DFT results

| crystal | system | functional | remark | defect-induced initial-state C 1s binding-energy shift averaged over 5 atoms 3.2 Å from the defect center [eV] | defect-induced O 1s core-level binding-energy shift without final-state effects, for an individual atom 3.2 Å from the defect centre [eV] | defect-induced Si 2p core-level binding-energy shift without final-state effects, for an individual atom 3.2 Å from the defect centre [eV] | defect-induced Si 2p core-level binding-energy shift without final-state effects, for an individual atom 3.3 Å from the defect centre [eV] | defect-induced initial-state C 1s binding-energy shift averaged over 2 atoms 3.6 Å from the defect center [eV] | defect-induced C 1s core-level binding-energy shift without final-state effects, for an individual atom 3.7 Å from the defect centre [eV] |
|---|---|---|---|---|---|---|---|---|---|
| SiO2/4H-SiC (polar faces, model 3) | C dangling bond (backed by three Si) with added F (charge 0; at the interface at the C face (000-1) of 4H-SiC; nearest its centre are C at 0.7 Å, F at 0.7 Å and Si at 2.2 Å) in a stack | PBEsol on HSE06 geometries | atoms' shifts narrowly missed their lab check; one small model of the interface | 0.03 | -0.13 | -0.06 | -0.05 | 0.05 | 0.07 |